Computed values

Sr2CaBN3 (P4/mmm, #123) | MACE-MPA-0 (machine-learned potential) | VRH shear modulus G: 28.56 GPa | Hill-averaged Young's modulus: 76.03 GPa | stiffness matrix element C11: 138.9 GPa | stiffness matrix element C12: 38.52 GPa | stiffness matrix element C13: 53.36 GPa | stiffness matrix element C33: 107.9 GPa
In2AlGa5P6Bi2 (Pm, #6) | PET-MAD-S 1.6 (machine-learned potential) | VRH shear modulus G: 32.39 GPa | Hill-averaged Young's modulus: 82.50 GPa | ν (Hill average): 0.273 | isotropic aggregate V_P: 4.487 km s⁻¹ | transverse acoustic velocity v_T in polycrystalline form: 2.506 km s⁻¹ | Θ_D (elastic): 286.6 K
CuNi2InSb (P3m1, #156) | PET-OMat-S (machine-learned potential) | VRH shear modulus G: 44.98 GPa | Hill-averaged Young's modulus: 118.9 GPa | stiffness matrix element C11: 180.0 GPa | stiffness matrix element C12: 104.9 GPa | stiffness matrix element C13: 62.32 GPa | stiffness matrix element C33: 186.0 GPa
Hf2PtNiGe2 (R3m) | MACE-MPA-0 (machine-learned potential) | VRH shear modulus G: 61.42 GPa | Hill-averaged Young's modulus: 163.4 GPa | stiffness matrix element C11: 245.3 GPa | stiffness matrix element C12: 121.2 GPa | stiffness matrix element C13: 109.8 GPa | stiffness matrix element C33: 268.8 GPa
Ir5Ni3 (Cmmm, #65) | SevenNet-0 (machine-learned potential) | VRH shear modulus G: 80.79 GPa | Hill-averaged Young's modulus: 222.4 GPa | ν (Hill average): 0.376 | isotropic aggregate V_P: 4.788 km s⁻¹ | transverse acoustic velocity v_T in polycrystalline form: 2.131 km s⁻¹ | Θ_D (elastic): 302.4 K
Ba2TaPbO6 (P4/mmm, #123) | MACE-MPA-0 (machine-learned potential) | VRH shear modulus G: 55.68 GPa | Hill-averaged Young's modulus: 143.6 GPa | stiffness matrix element C11: 227.9 GPa | stiffness matrix element C12: 64.61 GPa | stiffness matrix element C13: 63.34 GPa | stiffness matrix element C33: 187.8 GPa
Mg2CdZnO4 (Pm, #6) | MACE-MPA-0+D3(BJ) (machine-learned potential) | VRH shear modulus G: 32.14 GPa | Hill-averaged Young's modulus: 87.99 GPa | ν (Hill average): 0.369 | isotropic aggregate V_P: 5.772 km s⁻¹ | transverse acoustic velocity v_T in polycrystalline form: 2.630 km s⁻¹ | Θ_D (elastic): 375.6 K
Fe4Co3 (I4/mmm, #139) | MEAM (force field) | VRH shear modulus G: 84.50 GPa | Hill-averaged Young's modulus: 223.4 GPa | stiffness matrix element C11: 252.2 GPa | stiffness matrix element C12: 189.4 GPa | stiffness matrix element C13: 186.1 GPa | stiffness matrix element C33: 255.7 GPa
Co2Pb5 (R-3m, #166) | MACE-MPA-0 (machine-learned potential) | VRH shear modulus G: 16.54 GPa | Hill-averaged Young's modulus: 44.75 GPa | stiffness matrix element C11: 71.05 GPa | stiffness matrix element C12: 32.01 GPa | stiffness matrix element C13: 41.06 GPa | stiffness matrix element C33: 93.10 GPa
V4GaB (P4/mcc, #124) | PET-OMAD-S (machine-learned potential) | VRH shear modulus G: 106.7 GPa | Hill-averaged Young's modulus: 269.3 GPa | stiffness matrix element C11: 276.1 GPa | stiffness matrix element C12: 149.4 GPa | stiffness matrix element C13: 130.3 GPa | stiffness matrix element C33: 324.8 GPa
AuCoS2 (P2/c, #13) | optB88-vdW | VRH shear modulus G: 38.96 GPa | Hill-averaged Young's modulus: 104.4 GPa | ν (Hill average): 0.340 | isotropic aggregate V_P: 4.544 km s⁻¹ | transverse acoustic velocity v_T in polycrystalline form: 2.237 km s⁻¹ | Θ_D (elastic): 290.5 K
Ir2Ni (Cmcm) | MACE-MPA-0 (machine-learned potential) | VRH shear modulus G: 141.9 GPa | Hill-averaged Young's modulus: 371.8 GPa | ν (Hill average): 0.310 | isotropic aggregate V_P: 5.316 km s⁻¹ | transverse acoustic velocity v_T in polycrystalline form: 2.790 km s⁻¹ | Θ_D (elastic): 390.6 K